According to HSE06 hybrid DFT, GaIrRuMg (F-43m, no. 216) has a bulk modulus of 195 GPa.